Computed values

## amorphous GeTe4
r2SCAN+D3 results
remark: a learned potential made the glass
theoretical bandgap energy with band tails omitted: 0.94 eV

## amorphous SiBMgON (25.9 at.% Si, 8 at.% B, 6 at.% Mg, 40.9 at.% O and 19.2 at.% N)
r2SCAN with HSE06's shift results
remark: a learned potential made the glass
theoretical optical gap E_opt from Tauc extrapolation: 5.54 eV
refractive index at a wavelength of 633 nm: 1.676

## amorphous Ge-Te-Se (37 at.% Te and 16 at.% Se, balance Ge)
r2SCAN with HSE06's shift results
remark: a learned potential made the glass
refractive index at a wavelength of 1550 nm: 4.325

## amorphous SiBON (33.5 at.% Si, 5.9 at.% B, 30.3 at.% O and 30.3 at.% N)
r2SCAN with HSE06's shift results
remark: a learned potential made the glass
theoretical optical gap E_opt from Tauc extrapolation: 4.78 eV
refractive index at a wavelength of 633 nm: 1.760

## amorphous IZO (In:Zn = 74:26)
r2SCAN with HSE06's shift results
remark: a learned potential made the glass
refractive index at a wavelength of 633 nm: 2.161

## amorphous aluminum yttrium lanthanum silicon oxide (Y/(Al+Y+La+Si) = 0.35, La/(Al+Y+La+Si) = 0.18, Si/(Al+Y+La+Si) = 0.09)
HSE06 results
remark: a learned potential made the glass
theoretical bandgap energy with band tails included: 5.22 eV

## amorphous WY
r²SCAN results
remark: a learned potential made the glass
density ρ: 9.442 g/cm^3
CN_avg: 12.2
average bond distance: 3.213 Å
formation energy: 0.391 eV per atom

## amorphous Te-Si-Ge (16 at.% Si and 5 at.% Ge, balance Te)
r2SCAN+D3 results
remark: a learned potential made the glass
theoretical bandgap energy with band tails omitted: 1.10 eV

## amorphous hafnium titanium aluminum oxide (Ti/(Hf+Ti+Al) = 0.3, Al/(Hf+Ti+Al) = 0.21)
r²SCAN results
remark: a learned potential made the glass
static k value: 18.9

## amorphous Hf56Si23Al21 oxide
r2SCAN with HSE06's shift results
remark: a learned potential made the glass
theoretical optical gap E_opt from Tauc extrapolation: 5.76 eV
refractive index at a wavelength of 633 nm: 1.896

## amorphous zinc germanium oxide (Zn0.8Ge0.2O1.2)
r2SCAN with HSE06's shift results
remark: a learned potential made the glass
refractive index at a wavelength of 633 nm: 1.956

## amorphous Ta42La39Ti19 oxide
r2SCAN+rVV10 results
remark: a learned potential made the glass
density ρ: 6.682 g/cm^3
Young's modulus: 79.2 GPa
⟨CN_cation⟩: 6.38
average bond distance: 2.213 Å
formation energy: -3.41 eV per atom